Simulation summary

formula & case & functional & remark & work function of the uncoated surface [eV] \\
\hline
bare Ir(111) & ordered monolayer of the alkyne C20H38 (R-C≡CH → RCC* + ½ H2, R = octadecyl), 4.49 molecules per nm², 2 per cell & optB88-vdW on rev-vdW-DF2 geometries & not checked against measurements; noisy by about 0.05 eV & 5.77 \\